alpha-GeTe (R3m)
functional: r2SCAN+rVV10
hole effective mass in the lightest direction: 0.15 m_0
highest hole effective mass in any crystal direction: 0.21 m_0
hole density-of-states effective mass: 0.86 m_0
splitting between the top two valence bands at the VBM: 1.61 eV
smallest energy separation to the next band among states near the valence band maximum: 1.48 eV
energy separation between the VBM and the opposite-spin valence band edge: 0.00 eV
lab value: hole mass 0.3 m_e (2e+20 carriers per cm³, density-of-states)

calcium-ferrite-type CaGa2O4
functional: r2SCAN meta-GGA
hole effective mass in the lightest direction: 2.58 m_0
highest hole effective mass in any crystal direction: 11.83 m_0
hole density-of-states effective mass: 10.95 m_0
splitting between the top two valence bands at the VBM: 0.00 eV
smallest energy separation to the next band among states near the valence band maximum: 0.00 eV
energy separation between the VBM and the opposite-spin valence band edge: 0.00 eV